With HSE06 at r²SCAN's lattice, we obtain for P on In's site in zinc-blende InP (F-43m) (charge +1, Td symmetry) (remark: the structure changed as it relaxed; the cell may be too small) a mean distance from P to 4 P neighbours (for the defect's P, 64-site cell, one k-point) of 2.346 Å.